Calculated properties

| Crystal | Space group | Case | Method | Remark | Result | experiment |
|---|---|---|---|---|---|---|
| BeZn3Te4 | I-42m | +2% biaxial strain in (001), no Poisson relaxation | GGA-PBEsol | - | min. optical phonon freq. at Γ (imag. as negative) 62.08 cm-1; mean electronic dielectric constant ε_∞ 8.692; directionally averaged long-wavelength refractive index 2.948; linear birefringence (e-ray index minus o-ray index) -0.035 | - |
| TaAl3 (tantalum trialuminide) | P63/mmc | - | r²SCAN | - | calculated band gap E_g 0.00 eV | TaAl3 (I4/mmm): band gap = 0 eV (metallic, no gap) |
| Ti2TaMoNb2C6 | C2 | -1% biaxial strain in the (001) plane | r²SCAN | without LO-TO splitting | maximum zone-center phonon frequency (no LO-TO splitting) 725 cm-1 | - |
| SrRhNi | Imma | - | SevenNet-0 (machine-learned potential) | - | atomic volume 18.4 A^3/atom | - |